Calculated properties

Task: estimate the DFT (r2SCAN) result for SrTiO3 (strontium titanium oxide) in Pm-3m, cubic (cubic perovskite structure, in tension along [110], other stresses relaxed) (remark: in r2SCAN the structure is unstable, or nearly so, even before it's strained; run without spin, though a magnetic state lies lower at the highest stress).
Answer: distance between the Sr-O neighbours that the load stretches most (at 27.5% tensile strain) 3.522 Å, distance between the Sr-O neighbours that the load stretches most (at 30% tensile strain) 3.591 Å, distance between the Sr-O neighbours that the load stretches most (at 32.5% tensile strain) 3.660 Å, distance between the Sr-O neighbours that the load stretches most (at 35% tensile strain) 3.729 Å, distance between the Sr-O neighbours that the load stretches most (at 37.5% tensile strain) 3.798 Å and distance between the Sr-O neighbours that the load stretches most (at 40% tensile strain) 3.867 Å